Calculated properties

monoclinic NaLiGe2Ta2O10 (C2) by DFT-PBE → electron effective mass 0.60 mₑ
(0001)-oriented rhombohedral Bi surface (R-3m), 15.5 Å film by DFT (r2SCAN) → average nearest-neighbor distance 3.074 Å, slab thickness between the outermost nuclei 14.11 Å, shortest interatomic contact 3.072 Å